Calculated properties

- monoclinic Sr$_{2}$Ni$_{2}$As$_{2}$N (C2/m, no. 12), tin substitutional on arsenic, 1-in-8 replacement: mBEEF near-Fermi-level density of states (DOS, window half-width ≈ 0.4 eV) 0.552 states/eV per atom
- rhombohedral GaB$_{4}$P$_{5}$ (R3m, no. 160), neutral interstitial hydrogen, periodic cell with 30 atoms: DFT (PBEsol) (remark: doubtful: it relaxed to a cell whose proportions differ from the given one's by over 8%) near-Fermi-level density of states (DOS, window half-width ≈ 0.4 eV) 0.100 states/eV per atom
- 2H-niobium disulphide, antimony substitutional on niobium, 1-in-8 replacement: optB86b-vdW near-Fermi-level density of states (DOS, window half-width ≈ 0.4 eV) 0.610 states/eV per atom
- tetragonal NbNi$_{2}$Si$_{2}$ (I4/mmm, no. 139): HSE12s near-Fermi-level density of states (DOS, window half-width ≈ 0.4 eV) 0.321 states/eV per atom
- orthorhombic In$_{5}$AlAs$_{3}$Sb$_{3}$ (Amm2, no. 38): DFT (PBEsol) near-Fermi-level density of states (DOS, window half-width ≈ 0.4 eV) 0.378 states/eV per atom
- Ca2Zn4Ga3Al (C222), Pb substituting for Ga (5-fold site), 1 in 9: AM05 near-Fermi-level density of states (DOS, window half-width ≈ 0.4 eV) 0.316 states/eV per atom
- orthorhombic SrPdZn (Pnma, no. 62): SOGGA near-Fermi-level density of states (DOS, window half-width ≈ 0.4 eV) 0.411 states/eV per atom
- L12 titanium trialuminide, palladium substitutional on titanium, 1-in-8 replacement: r2SCAN+rVV10 near-Fermi-level density of states (DOS, window half-width ≈ 0.4 eV) 0.436 states/eV per atom
- tetragonal Ag$_{2}$CuTiS$_{4}$ (I$\bar{4}$2m, no. 121), chromium substitutional on titanium, 1-in-4 replacement: DFT-LDA near-Fermi-level density of states (DOS, window half-width ≈ 0.4 eV) 0.469 states/eV per atom
- cubic Hf$_{4}$Co$_{7}$Si$_{6}$ (Im$\bar{3}$m, no. 229), gold substitutional on cobalt (6-fold site), 1-in-14 replacement: DFT (PBEsol) near-Fermi-level density of states (DOS, window half-width ≈ 0.4 eV) 0.572 states/eV per atom
- Ti4Si3Ge (P2/m), As substituting for Si (site 1 of 3), 8.33% As: v2-sregTM near-Fermi-level density of states (DOS, window half-width ≈ 0.4 eV) 0.576 states/eV per atom
- hexagonal Ti$_{4}$AlGeC$_{2}$ (P$\bar{6}$m2, no. 187): DFT (PBEsol) near-Fermi-level density of states (DOS, window half-width ≈ 0.4 eV) 0.394 states/eV per atom